GaF3(01-12) with one added GaF3 unit, reaction Ga* + F* + Si(CH3)3(OCH3)(g) → Ga(OCH3)* + SiF(CH3)3(g) at the added Ga atom (originally bonded to 6 F), 2.01 nm² cell
functional: rev-vdW-DF2//r2SCAN+rVV10
remark: not checked against measurements; a state may be metastable
ΔE of ligand uptake: -0.92 eV

BaF2(111) facet, reaction BaH* + F* + H2(g) → BaH2* + HF(g) at a top Ba atom (originally bonded to 7 F), 1.48 nm² surface cell
functional: rev-vdW-DF2//r2SCAN+rVV10
remark: not checked against measurements
ΔE of ligand uptake: 2.46 eV

fluorinated (110) surface of rutile SnO2 bearing 9.3 F atoms per nm², reaction Sn* + F* + CF3COOH(g) → Sn(CF3COO)* + HF(g) at a top Sn atom (originally bonded to 5 O and 1 F), 1.29 nm² surface cell
functional: HSE06-D3(BJ)//r2SCAN+rVV10
remark: not checked against measurements; sensitive to the slab's thickness
ΔE of ligand uptake: 0.08 eV

CuCl2(001) facet, reaction Cu* + Cl* + CH3SH(g) → Cu(SCH3)* + HCl(g) at a top Cu atom (originally bonded to 4 Cl), 1.67 nm² surface cell
functional: HSE06-D3(BJ)//r2SCAN+rVV10
remark: not checked against measurements; a lower magnetic state may exist
ΔE of ligand uptake: -0.26 eV

surface-fluorinated monoclinic ZrO2(-111) (F coverage: 18.0 atoms/nm²), reaction ZrBr* + F* + HBr(g) → ZrBr2* + HF(g) at a top Zr atom (originally bonded to 6 F; already out on the surface, 6.4 Å from its lattice site), with surface reconstruction, 1.33 nm² surface cell
functional: RPBE//r2SCAN+rVV10
remark: not checked against measurements; the surface has many rebuilt forms, and lower ones may exist; the surface is metastable, as it has a lower form
ΔE of ligand uptake: 0.39 eV

HfF4(-111) facet, reaction Hf(C2H5)2* + F* + Zn(C2H5)2(g) → Hf(C2H5)3* + ZnF(C2H5)(g) at a top Hf atom (originally bonded to 6 F), 1.78 nm² surface cell
functional: HSE06-D3(BJ)//r2SCAN+rVV10
remark: not checked against measurements
ΔE of ligand uptake: 1.83 eV

six-coordinate site of α-AlF3(01-12), reaction Al* + F* + H2O(g) → Al(OH)* + HF(g) at a top Al atom (originally bonded to 6 F), 1.92 nm² surface cell
functional: HSE06-D3(BJ)//r2SCAN+rVV10
remark: not checked against measurements
ΔE of ligand uptake: 0.06 eV

fluorinated α-Al2O3(0001) with 10.2 F/nm², reaction Al(N2H4)* + N2H4(g) → Al(N2H4)2* at a top Al atom (originally bonded to 3 F and 3 O), with surface reconstruction, 1.37 nm² surface cell
functional: rev-vdW-DF2//r2SCAN+rVV10
remark: not checked against measurements; a state may be metastable; the surface has many rebuilt forms, and lower ones may exist
ΔE of ligand uptake: -1.45 eV

MnCl2(10-14), reaction Mn(NMe2)* + Cl* + HNMe2(g) → Mn(NMe2)2* + HCl(g) at a top Mn atom (originally bonded to 5 Cl), 1.58 nm² cell
functional: RPBE//r2SCAN+rVV10
remark: not checked against measurements
ΔE of ligand uptake: 1.49 eV

GaN(0001), with three F for every four top Ga atoms, reaction Ga(NMe2)* + F* + Ga(NMe2)3(g) → Ga(NMe2)2* + GaF(NMe2)2(g) at a top Ga atom (originally bonded to 3 N and 3 F), 1.40 nm² cell
functional: HSE06-D3(BJ)//r2SCAN+rVV10
remark: not checked against measurements; a state may be metastable; the polar slab has an unscreened field
ΔE of ligand uptake: -0.35 eV

glassy ZrF4, reaction Zr(CH3)3* + F* + Al(CH3)3(g) → Zr(CH3)4* + AlF(CH3)2(g) at a top Zr atom (originally bonded to 6 F), 1.39 nm² surface cell
functional: HSE06-D3(BJ)//r2SCAN+rVV10
remark: not checked against measurements; one site of one small amorphous model
ΔE of ligand uptake: 1.49 eV

SnF4(001), reaction Sn* + N2H4(g) → Sn(N2H4)* at a top Sn atom (originally bonded to 6 F), 1.65 nm² cell
functional: ωB97M-V//r2SCAN+rVV10
remark: not checked against measurements
ΔE of ligand uptake: -1.62 eV